{"compound": "TaMoSi2N5", "space_group": "P3m1", "method": "r2SCAN", "net magnetization [μ_B/atom]": 0.00}
{"compound": "Tl15Sr16AuBr32Cl16", "space_group": "Cmm2", "method": "r2SCAN+rVV10", "net magnetization [μ_B/atom]": 0.00}